Computed values

## NpHBr₆ (C2/m)
r²SCAN+rVV10 results
calculated smallest direct gap: 1.08 eV
calculated fundamental gap including spin–orbit effects: 1.06 eV

## AgAlSnS₄ (I-4)
r2SCAN results
formation energy: -0.70 eV/atom

## C₁₀H₁₀ClNO₄ (P2₁/m)
r²SCAN+rVV10 results
effective mass of electrons along the crystallographic b axis: 2.5 m₀

## CaTiIr₂Ga (I-4m2)
r2SCAN results
cell volume per atom: 18.6 Å^3/atom